Computed values

adsorbed NF3 on amorphous HfO2 at an OH coverage of 6.7 groups per nm², molecular adsorption, coverage 0.84 nm⁻²
functional: rev-vdW-DF2//r2SCAN+rVV10
remark: not checked against measurements; one small patch, and a learned potential made the glass
adsorption energy E_ads (negative = exothermic): -0.32 eV